Computed values

Formula & System & Functional & Remark & Mean energy of the lowest Mn d minority-channel level in the conduction band above the VB edge [eV] & E_min(Mn d, minority spin, CB) − E_VBM [eV] & Upper edge of the lowest minority-spin Mn d band in the conduction band, above the VBM [eV] & Filling of the lowest minority-spin Mn d level in the conduction band [%] & Mn weight of the lowest minority-spin Mn d level in the conduction band [%] \\
\hline
4H polytype of SiC (P6₃mc) with manganese substituted for 6.25% of its silicon atoms (3.0×10²¹ dopants per cm³) & periodic neutral impurity centers of 3m symmetry, pseudo-cubic site with a first shell of 4 C, pristine r2SCAN lattice vectors, non-SOC calculation & TASK on r²SCAN geometries & not checked against measurements; another form is close in energy, and other methods may prefer it & 3.61 & 2.96 & 4.14 & 0.0 & 76 \\